Within r2SCAN with semicore states, an In atom (bonded to 5 O at 2.05 to 2.33 Å) in low-density amorphous InGaZnO₄ (5.24 g/cm³) (quenched, defect-free, sample ID 1) (remark: such values missed their lab check, which had only other elements; a learned potential made the glass) is found to have a quadrupole coupling C_Q of ¹¹⁵In of 315 MHz.